Calculated properties

r2SCAN+rVV10 run on YFe [R-3m] finished: formation energy = 0.16 eV/atom
r2SCAN+U+rVV10 run on K3SrMn2Cl9 [P-3m1, #164] finished: formation energy = -2.08 eV/atom
r2SCAN meta-GGA run on Pd2Ag6Au [P42/mnm, #136] finished: formation energy = -0.08 eV/atom
r2SCAN+rVV10 run on RbPu2Br5 [I4/mcm, #140] finished: formation energy = -1.91 eV/atom
r2SCAN meta-GGA run on CaLaAgS3 [Cmcm, #63] finished: formation energy = -1.81 eV/atom
r2SCAN+rVV10 run on C14H17ClN2O3 [P-1, #2] finished: formation energy = -0.21 eV/atom
r2SCAN meta-GGA run on Y2Ru3Ga4 [Fmmm] finished: formation energy = -0.46 eV/atom
r2SCAN meta-GGA run on CaTi2WO8 [C2/m, #12] finished: formation energy = -2.98 eV/atom
r2SCAN meta-GGA run on LaPtSn3 [Cmmm, #65] finished: formation energy = -0.75 eV/atom
r2SCAN+U run on Rb2MnV2O7 [P42/mnm, #136] finished: formation energy = -2.39 eV/atom
r2SCAN meta-GGA run on Ti4ZnSbN2 [P-6m2, #187] finished: formation energy = -1.10 eV/atom
r2SCAN meta-GGA run on ErNi4Cd [F-43m] finished: formation energy = -0.36 eV/atom
r2SCAN+rVV10 run on C13H13N3O2 [P21] finished: formation energy = -0.07 eV/atom
r2SCAN+rVV10 run on CsTlSiSe2S [C2/m, #12] finished: formation energy = -0.94 eV/atom
r2SCAN+rVV10 run on AcMg3Sb3 [R-3] finished: formation energy = -0.79 eV/atom
r2SCAN meta-GGA run on ordered LaNi2As0.5P1.5 [P-4m2, #115] finished: formation energy = -1.01 eV/atom
r2SCAN meta-GGA run on Ce3AlCrS7 [P63] finished: formation energy = -1.96 eV/atom
r2SCAN+rVV10 run on PSeBr [P21/c] finished: formation energy = -0.20 eV/atom
r2SCAN+rVV10 run on GeH3Cl [Cmc21, #36] finished: formation energy = -0.25 eV/atom
r2SCAN meta-GGA run on La7Rh4Ir [Cm, #8] finished: formation energy = -0.71 eV/atom
r2SCAN+rVV10 run on CaYInCl6 [P-31c] finished: formation energy = -2.34 eV/atom
r2SCAN meta-GGA run on AgTeF5 [C2/c, #15] finished: formation energy = -1.79 eV/atom
r2SCAN meta-GGA run on TaWB [Cmcm, #63] finished: formation energy = -0.59 eV/atom
r2SCAN+rVV10 run on AuRhTe4 [P2/m, #10] finished: formation energy = -0.30 eV/atom
r2SCAN meta-GGA run on Ti2NiPdSn2 [Pm, #6] finished: formation energy = -0.60 eV/atom
r2SCAN meta-GGA run on Y3Zn2Ga4 [C2/m, #12] finished: formation energy = -0.69 eV/atom
r2SCAN meta-GGA run on NiCuP [F-43m, #216] finished: formation energy = -0.28 eV/atom
r2SCAN meta-GGA run on Sr4TiOsO8 [Cmmm, #65] finished: formation energy = -2.82 eV/atom
r2SCAN meta-GGA run on LaPt2SnSb [P4/nmm] finished: formation energy = -1.01 eV/atom
r2SCAN meta-GGA run on ordered Na1.5Li0.5HfSe3 [C2/m, #12] finished: formation energy = -1.54 eV/atom
r2SCAN meta-GGA run on MnPd12Au3 [P4/mmm, #123] finished: formation energy = -0.14 eV/atom
r2SCAN+rVV10 run on C12H8Br2N4Ni [P-1, #2] finished: formation energy = 0.01 eV/atom